Simulation summary

an N vacancy near the interface of Al2O3 on GaN(0001), 1.5 Å into the GaN from interface 1, the Ga face, (0001), of GaN against Al2O3 | HSE (remark: one site in one model; one charge is only metastable; the defect moves or rebonds away from this site; includes a wider rearrangement of the stack; this method missed its lab check) | (+1/0) charge transition level above the VBM of GaN 3.91 eV | (+1/-1) charge transition level above the VBM of GaN 3.32 eV
vacant N site close to the coherent, pseudomorphic Al0.25Ga0.75N/GaN(0001) interface, 1.0 Å into the Al0.25Ga0.75N from interface 1, the Ga face, (0001), of GaN against Al0.25Ga0.75N, at a site bonded to 4 Ga | HSE (remark: one site in one model; this method missed its lab check) | (+3/+1) charge transition level above the VBM of GaN 0.47 eV | depth of the (+3/+1) level below the GaN conduction band minimum 2.74 eV | (+3/+1) charge transition level above the VBM of Al0.25Ga0.75N 0.68 eV | depth of the (+3/+1) level below the Al0.25Ga0.75N conduction band minimum 3.04 eV | (+1/0) charge transition level above the VBM of GaN 3.14 eV | depth of the (+1/0) level below the GaN conduction band minimum 0.07 eV
N vacancy with added O near the interface of SiO2 on the polar faces of GaN, 1.3 Å into the GaN from interface 1, the Ga face, (0001), of GaN against SiO2 | HISS (remark: one site in one model; the same calculation in HSE06 missed its lab check) | (+1/0) charge transition level above the VBM of GaN 3.22 eV | (0/-1) charge transition level above the VBM of GaN 3.55 eV
a Ga dangling bond (backed by three N) with Si in place of the Ga near the interface of Al2SiO5 on GaN(0001), 0.8 Å into the GaN from interface 1, the Ga face, (0001), of GaN against Al2SiO5 | r²SCAN (remark: one site in one model; the same calculation in HSE06 missed its lab check) | (+2/+1) charge transition level above the VBM of GaN 1.21 eV | (+1/0) charge transition level above the VBM of GaN 2.14 eV
V_N near the Si3N4/GaN interface on the polar faces of GaN, 4.0 Å into the amorphous Si3N4 from interface 2, the N face, (000-1), of GaN against Si3N4, at a site bonded to 3 Si | HSE (remark: one site in one model; not converged with the cell's size; this method missed its lab check) | (+3/+1) charge transition level above the VBM of GaN 1.81 eV | depth of the (+3/+1) level below the GaN conduction band minimum 1.40 eV | thermodynamic transition level ε(+3/+1) relative to the valence band maximum of amorphous Si3N4 1.42 eV | trap depth below the conduction band of amorphous Si3N4, +3/+1 transition 3.03 eV